| Crystal | System | Functional | Remark | Adsorption energy for molecular (undissociated) adsorption, negative if favourable [eV] |
|---|---|---|---|---|
| amorphous SiO2 with 4.1×10¹⁴ OH/cm² | dichlorobis(cyclopentadienyl)hafnium adsorbed on a full inhibitor layer of acetic acid (bound by AcOH + OH* → C2H3O2* + H2O; 3.4 per nm²), simulation cell cross-section 1.45 nm² | HSE06-D3(BJ)//r2SCAN+rVV10 | not checked against measurements; one patch of a glass that a learned potential made; the slab has a lower form | -1.02 |
| amorphous Si3N4 with 4.3 NH2 and 4.3 NH per nm² | (cyclopentadienyl)trimethoxohafnium adsorbed on a full inhibitor layer of acetic acid (bound by AcOH + NH2* → C2H3O2* + NH3; 4.3 per nm²), 1.16 nm² cell | r2SCAN+rVV10 | not checked against measurements; one patch of a glass that a learned potential made; the slab has a lower form | -0.83 |